DFT results

According to HSE06 hybrid DFT, the oxygen-vacancy–fluorine complex near the interface of a-SiO$_{2}$-capped β-Ga$_{2}$O$_{3}$($\bar{2}$01) (1.0 Å into the β-Ga2O3 from interface 1) (remark: one site in one model; not checked against measurements) has a binding energy (positive if bound) relative to interstitial F 6.3 Å into the β-Ga2O3 (Fermi level at the VBM of β-Ga2O3) of 4.23 eV, a binding energy (positive if bound) relative to interstitial F 6.3 Å into the β-Ga2O3 (Fermi level at mid-gap of β-Ga2O3) of 4.23 eV and a binding energy (positive if bound) relative to interstitial F 6.3 Å into the β-Ga2O3 (Fermi level at the CBM of β-Ga2O3) of 0.81 eV.